First-principles data

The C–Y complex (CO–YAl) in α-Al$_{2}$O$_{3}$ (No. 167) (charge 0, spin 1, about C1 symmetry, nucleus: O with 4 Al at 1.85 to 1.97 Å, 2.65 Å from the atom with the most spin) was studied in PBEsol on HSE06 geometries, where its a$_{iso}$(¹⁷O) equals -14.3 MHz, its ¹⁷O dipolar hyperfine coupling T (A∥ = a$_{iso}$ + 2T) equals -4.11 MHz, its ¹⁷O quadrupole coupling constant equals 2.02 MHz and its Voronoi atomic spin population ρ equals 0.053 electrons. Cu on Ge's site in rutile GeO2 (P42/mnm) (charge 0, spin 3/2, about Cs symmetry, nucleus: O with 3 Ge at 1.87 to 1.93 Å, 4.44 Å from the atom with the most spin, mean of 2 alike) was studied in r2SCAN on HSE06 geometries (remark: in a test radical the isotropic part was over 25% off the all-electron value), where its a$_{iso}$(¹⁷O) equals -1.81 MHz and its ¹⁷O dipolar hyperfine coupling T (A∥ = a$_{iso}$ + 2T) equals -2.29 MHz.